DFT results

- polar orthorhombic (Pca21) Hf0.5Zr0.5O2, clamped to the polar phase's (011) plane at 0% biaxial strain, in its own lowest orientation, one quasi-random Hf16Zr16O64 cell: r2SCAN+rVV10 effective number of nearest neighbors of Hf 6.8, mean bond length around Hf 2.133 Å, effective number of nearest neighbors of Zr 6.8, mean bond length around Zr 2.146 Å, effective number of nearest neighbors of O 3.4, mean bond length around O 2.138 Å